First-principles data

spin-polarised G₀W₀@r²SCAN predicts that LiNi3AlO5 (C2/m) (start: r²SCAN) has a margin from the conduction edge up to the lowest empty d level by G0W0 from r2SCAN of 0.00 eV.
spin-polarised G₀W₀@r²SCAN predicts that Mn3Nb6O11 (P-3m1) (start: r²SCAN) has a margin from the conduction edge up to the lowest empty d level by G0W0 from r2SCAN of 0.00 eV.
spin-polarised G₀W₀@r²SCAN gives FeZrSbO6 (P4_2nm) a margin from the conduction edge up to the lowest empty d level by G0W0 from r2SCAN of 0.00 eV.
spin-polarised G₀W₀@r²SCAN predicts that LaMnSbO6 (P312) (start: r²SCAN) has a margin from the conduction edge up to the lowest empty d level by G0W0 from r2SCAN of 0.00 eV.
spin-polarised G₀W₀@r²SCAN gives K3V3O8 (P-3m1) (start: r²SCAN) a margin from the conduction edge up to the lowest empty d level by G0W0 from r2SCAN of 0.00 eV.
spin-polarised G₀W₀@r²SCAN predicts that CuFeO3 (R-3) has a margin from the conduction edge up to the lowest empty d level by G0W0 from r2SCAN of 0.00 eV.
spin-polarised G₀W₀@r²SCAN gives B1 MnO (start: r²SCAN) a margin from the conduction edge up to the lowest empty d level by G0W0 from r2SCAN of 1.78 eV.
spin-polarised G₀W₀@r²SCAN predicts that calcite-type FeBO3 (R-3c) (start: r²SCAN) has a margin from the conduction edge up to the lowest empty d level by G0W0 from r2SCAN of 0.00 eV.